DFT results

When interstitial C next to interstitial N in diamond cubic Si (Fd-3m) (charge -1, Cs symmetry) is calculated with HSE06 at r2SCAN's lattice, the N–Si separation averaged over 3 neighbours of the defect's nitrogen atom (64-site supercell, single-k-point sampling) is 1.739 angstrom and the C–Si separation averaged over 3 neighbours of the defect's carbon atom (64-site supercell, single-k-point sampling) is 1.775 angstrom.
When adsorbed Zn(C2H5) on Ru(0001) with preadsorbed O at 11.8 atoms/nm² (1.02 nm² cell) is calculated with optB88-vdW//rev-vdW-DF2 (remark: the same calculation in rev-vdW-DF2 missed its lab check on clean surfaces), the E_form (ref. Zn(s), CH4(g), H2(g)) is 0.76 eV and the change in adsorption energy relative to the clean surface (positive = weaker binding) is 0.18 eV.
We ran HSE06-D3//r2SCAN+rVV10 on AsMe3 adsorbed on α-cristobalite SiO2(101) with 4.9 single silanols per nm² (coverage 0.61 per nm², intact) (remark: the same calculation in r2SCAN+rVV10 missed its lab check) and found that its adsorption energy (negative if bound) is -0.68 eV.
When an ordered monolayer of the phosphonic acid C12H27O3P (R-PO(OH)2 → RPO3H* + H*, R = dodecyl, H* on a surface anion) on bare (001) surface of the monoclinic polymorph of WO3 (1.84 molecules per nm², 1 per cell) is calculated with rev-vdW-DF2 (remark: this kind of calculation missed its lab check; such changes were mostly too negative; protons moved, so the layer isn't quite the equation's product), the vacuum level shift ΔE_vac on coating, excluding band bending is -1.12 eV.
We ran HSE06 ΔSCF on r2SCAN geometries on an O atom (of a hydroxyl; neighbours Ga at 1.88 Å (which has 4 O), Zn at 2.05 Å (5 O), Zn at 2.24 Å (5 O); H at 1.010 Å; 1.01 Å from the defect) at interstitial H (charge +1; as a hydroxyl; nearest metals Zn at 2.3 Å, Ga at 2.4 Å, Ga at 2.7 Å, Zn at 2.8 Å and Zn at 3.2 Å) in a-InGaZnO (In:Ga:Zn = 1:1:4) (remark: a learned potential made the glass; includes a lasting rearrangement of the glass; without the cell's charged background, about 0.2 eV higher per unit of positive charge) and found that its XPS chemical shift ΔEb of the O 1s level relative to its mean in the defect-free film is 1.58 eV.
When an O atom (bonded to 3 In; 3.23 Å from the defect) at an O vacancy holding one H (charge -1; as H on metal; the missing O was bonded to 3 In; nearest metals In at 2.1 Å, In at 2.2 Å, In at 2.3 Å, In at 2.6 Å and In at 3.6 Å) in a-InGaZnO (In:Ga:Zn = 10:1:1) is calculated with r2SCAN meta-GGA (remark: not checked against measurements; a learned potential made the glass; it may ionize in a larger cell; metals trap two of the electrons, and in HSE06 such forms are almost never as stable as charge +1; without the cell's charged background, about 0.2 eV higher per unit of positive charge; with the core hole its sign may differ), the initial-state O 1s core-level binding energy shift relative to the O average in the defect-free film is -0.10 eV and the initial-state O 1s core-level binding energy shift relative to the same atom in the defect-free structure is 0.30 eV.
We ran B2GP-PLYP-D3(BJ)//ωB97X-D3(BJ) on the gas-phase dissociative electron attachment e⁻ + Ta(NH2)2 → Ta(NH2)⁻ + NH2 (remark: not checked against measurements) and found that its thermochemical threshold at 0 K is 4.33 eV.
We ran r2SCAN-D4//ωB97X-D3(BJ) on the gas-phase dissociation ZnCl2(SMe2) → ZnCl(SMe2) + Cl (remark: not checked against measurements) and found that its bond strength (BDE, 0 K) is 4.56 eV.
When interstitial H near the interface of amorphous Al2O3 on amorphous InGaZnO4 (0.1 Å into the amorphous Al2O3 from interface 2, bonded to 1 O at charge +1, bonded to 1 Ga at charge -1) is calculated with HSE06 hybrid DFT (remark: one site in one model), the M_tot (spin) for charge state -1 is 0.00 Bohr magnetons, the shortest bond length of the H atom, to Ga, charge state -1 is 1.508 angstrom and the atomic charge of H in the intrinsic atomic orbital basis, charge state -1 is -0.12 e.
When a C atom (bonded to H, O and C) of gaseous butanal (isolated molecule) is calculated with r2SCAN+rVV10, the r(C-H) is 1.11 angstrom, the r(C-O) is 1.20 angstrom and the d(C–C) is 1.50 angstrom.
We ran r2SCAN+rVV10 on N_Si point defect in suspended monolayer MoSi2N4 (remark: not checked against measurements) and found that its formation energy when neutral (from N2 gas and diamond-structure Si) is 9.46 eV.
We ran PBEsol on HSE06 geometries on the mean line of the regular N atoms inside the amorphous Si3N4 in a stack of Si3N4 on the polar planes of GaN (remark: one small model of the interface) and found that its site-to-site standard deviation of the initial-state N 1s binding energy shift is 0.32 eV.
When an orthorhombic (Pca2_1) Hf0.5Zr0.5O2(001) ferroelectric capacitor with Mo(110) electrodes at zero bias (8 cation planes thick, ordered alloy, bcc Mo strained to fit the film, abrupt single-domain model, polarization counted from cubic fluorite, with 1/2 F added for each outermost cation at its top interface) is calculated with r2SCAN+rVV10 (remark: not checked against measurements), the change in mean electron barrier of both interfaces on polarization reversal (Pup − P_down) is 0.25 eV, the Eup − E_down per unit area is -0.14 J/m2 and the first-order offset voltage applied to the top electrode to make Pup and P_down equally stable is 0.12 V.
When gaseous MnO(OH)2 (name: dihydroxooxomanganese) is calculated with ωB97M-V//ωB97X-D3(BJ), the lowest-energy spin multiplicity is 4.
When the acac* → CH3C(O)CHC(CH2)O* + H* step on the Al/Sc-terminated (111) facet of Al3Sc (acac: acetylacetonate) is calculated with optB88-vdW//rev-vdW-DF2 (remark: the same calculation in rev-vdW-DF2 missed its lab check), the forward barrier Ea,fwd, referenced to the adsorbed reactant is 0.81 eV.
When Al0.67Sc0.33N:Y (12.5 cat%), layered hexagonal structure with the layers fixed flat (stress-free, one quasi-random Al26Sc16Y6N48 cell) is calculated with r2SCAN meta-GGA (remark: not checked against measurements), the lattice parameter a is 3.517 angstrom and the cell parameter c is 4.433 angstrom.
We ran r2SCAN molecular dynamics on a struck Al lattice atom in Al2O3 (alumina) (corundum structure, bonded to 6 O, 190-atom cell at 0 K, kicked about 3° off the line of one of its bonds, towards that neighbour, 3° from pointing at a bonded neighbour, 115° from the c axis, on a line that passes 0.1 Å from the O atom 1.9 Å ahead, one trajectory after a recoil of 39.1 eV) and found that its distance of the primary knock-on atom (PKA) from its initial position at 3.37 fs is 0.55 angstrom, its distance of the primary knock-on atom (PKA) from its initial position at 4.73 fs is 0.74 angstrom, its distance of the primary knock-on atom (PKA) from its initial position at 7.75 fs is 0.99 angstrom, its distance of the primary knock-on atom (PKA) from its initial position at 11 fs is 1.08 angstrom, its distance of the primary knock-on atom (PKA) from its initial position at 15.86 fs is 1.13 angstrom and its distance of the primary knock-on atom (PKA) from its initial position at 24.1 fs is 1.05 angstrom.
We ran HSE06 on r2SCAN geometries on 1/6[11-2](111) slip in SiC (silicon carbide) (F-43m) (in the glide set, under 3% tensile strain along the plane's normal, counting the work against that constant stress) (remark: not checked against measurements) and found that its unstable stacking fault energy γ_usf with relaxation only normal to the slip plane is 2945 mJ/m² and its γ-surface energy at the full slip vector, atoms relaxed only perpendicular to the slip plane is -15.9 mJ/m².
When the Au adatom on Al/Au-terminated fluorite AuAl2(110) (ideal cut) is calculated with RPBE + transition-state theory with r2SCAN vibrations (remark: the same calculation in r2SCAN missed its lab check on pure metals' adatoms; may depend on the cell's size; this ideal face wouldn't be stable in equilibrium), the log10[Dd (cm²/s)] across [-110] at T = 300 °C is -10.7.
When the mean line of the regular Si atoms inside the amorphous SiO2 in a stack of nitrided SiO2/Si(001) is calculated with PBEsol ΔSCF on HSE06 geometries (remark: one small model of the interface; the frozen core made Si's shifts 12% too large in test molecules; includes this model's interface dipole), the silicon 2p binding energy minus its average over the interior of the Si layer is 3.76 eV.
When an O atom (bonded to 2 In and 2 Zn; 3.51 Å from the defect) at an O vacancy (charge 0; the missing O was bonded to 3 In and 1 Ga; nearest metals In at 2.0 Å, Ga at 2.0 Å, In at 2.2 Å, In at 2.5 Å and Zn at 3.5 Å) in low-density amorphous structure of InGaZnO4 at 4.75 grams per cubic centimetre is calculated with LAK on r2SCAN geometries (remark: such values missed their lab check; a learned potential made the glass), the C_Q (e²qQ/h) of ¹⁷O is 2.39 MHz.
When MeCHO adsorbed on bare θ-TaN(0001), ending in Ta (coverage 1.12 per nm², intact) is calculated with r2SCAN+rVV10 (remark: the surface is metastable, as it has a lower form), the shortest adsorbate–surface C–Ta distance is 2.27 angstrom, the shortest adsorbate–surface O–Ta distance is 2.11 angstrom, the shortest adsorbate–surface H–Ta distance is 2.00 angstrom, the largest Δr(C–O) upon adsorption is 0.253 angstrom, the largest Δr(C–H) upon adsorption is 0.047 angstrom and the largest change in C–C bond distance upon adsorption is 0.012 angstrom.
We ran scalar-relativistic CCSD(T) on the selenium–iodine neutral-atom pair in isolation (lowest electronic state found, classical scattering by the repulsive part of the potential, by centre-of-mass energy) (remark: not checked against measurements) and found that its diffusion cross section at 100 eV is 5.20 Å² and its diffusion cross section at 300 eV is 3.22 Å².
When gaseous SnCl3(OCH2CF3)⁺ (doublet, cation of: trichloro(2,2,2-trifluoroethoxo)tin) is calculated with ωB97X-D3(BJ), the net atomic charge of tin in the Hirshfeld scheme is 0.69 e, the algebraically smallest Hirshfeld charge of an individual chlorine atom is -0.05 e, the Hirshfeld charge of the most positive chlorine atom is -0.04 e, the Hirshfeld charge on the 2,2,2-trifluoroethoxo ligand is 0.43 e, the Hirshfeld ρs(Sn) is 0.01 and the minimum stockholder (Hirshfeld) spin population at an individual Cl atom is 0.00.